DFT results

When Na₆CdGe₂ (sodium cadmium germanide) (C2/m) is calculated with HSE06 hybrid DFT (remark: doubtful: it includes the strain energy of another functional's geometry), the ΔE_f is -0.1 eV atom⁻¹. When ordered Hf₀.₅Zr₀.₅STe (C2/m) is calculated with r2SCAN+SOC (remark: doubtful: it includes the strain energy of another functional's geometry), the ΔE_f is -1.4 eV atom⁻¹. We ran optPBE-vdW on Zr₂TiVN₄ (zirconium titanium vanadium nitride) (R3m) (remark: doubtful: it includes the strain energy of another functional's geometry) and found that its ΔE_f is -1.6 eV atom⁻¹. When ordered In₀.₅Ga₀.₅Te₀.₂₅Se₀.₅S₀.₂₅ (Pm) is calculated with r2SCAN+D3(BJ), the ΔE_f is -0.6 eV atom⁻¹.